Computed values

With r²SCAN+rVV10, we obtain for a free-standing (001) film of 2 cation layers cut from polar orthorhombic (Pca21) ZrO2 (polar axis c, with 2 H2O taken up on each face and 1 × (H⁺ taken off on the positive face and H⁺ added on the negative face) per 27 Å² cell) (remark: not checked against measurements; rough, as the bare film leaves this phase) an energy change from the bare film (per cell, taking up H2O, negative if favorable) of -5.808 eV.